compound & symmetry & system & method & 3D percolation barrier for vacancy-mediated Ag migration [eV] \\
\hline
cubic Ag$_{4}$BrCl$_{3}$ & Pm-3m & ion: Ag, by: vacancy, directions: 3 & r2SCAN+rVV10 (on a learned potential's structures, which DFT didn't relax again where its forces were small, with any size correction from that potential's own relaxations) & 0.26 \\
rhombohedral Ag$_{2}$ZnIBr$_{3}$ & R-3m & ion: Ag, by: vacancy, directions: 3 & r2SCAN+rVV10 (on a learned potential's structures, which DFT didn't relax again where its forces were small, with any size correction from that potential's own relaxations) & 0.16 \\